According to r2SCAN meta-GGA, Fe_Pt in BaPt2 [No. 227] (1 in 16) has a DOS within ~0.4 eV of EF of 0.494 states/eV per atom, a near-EF spin polarization of -19.06 %, a total magnetic moment per cell of 2.777 μ_B and a maximum local spin moment of 3.205 μ_B.